DFT results

[r2SCAN with HSE06 band edges] ScH2/ZnSe(001) interface (remark: this method failed its lab check): electron barrier = 0.53 eV, hole barrier = 1.76 eV
[r2SCAN with HSE06 band edges] CoSi2/Si(110) interface, with segregated Sc (remark: this method failed its lab check): electron barrier = 0.44 eV, hole barrier = 0.68 eV
[r2SCAN+rVV10 with HSE06 band edges] Fm-3m TiC(100) on P63mc CuI(10-10) (remark: this method failed a lab check: a barrier's change between two metals on one substrate): electron barrier = 2.05 eV, hole barrier = 0.55 eV
[r2SCAN with HSE06 band edges] Pt3Si/c-BN(001) interface (remark: this method failed its lab check): electron barrier = 3.20 eV, hole barrier = 2.58 eV
[r2SCAN with HSE06 band edges] Co2Si on BeTe(001) (remark: this method failed a lab check: a barrier's change between two contacts on one III–V crystal; this method failed a lab check: a barrier's change between two nitrides or other such compounds on Si or Ge): electron barrier = 2.16 eV, hole barrier = 0.25 eV
[r2SCAN with HSE06 band edges] MoNi4 on 3C-SiC(001) (remark: this method failed its lab check): electron barrier = 0.70 eV, hole barrier = 1.52 eV
[r2SCAN+rVV10 with HSE06 band edges] Zr2Ni(101)/CuGaSe2(101) interface (remark: this method failed a lab check: a barrier's change between two metals on one substrate): electron barrier = 0.31 eV, hole barrier = 1.05 eV
[r2SCAN+rVV10 with HSE06 band edges] CrO2(100)/Y2O3(110) interface (remark: this method failed a lab check: a barrier's change between two metals on one substrate): electron barrier = 3.34 eV, hole barrier = 2.34 eV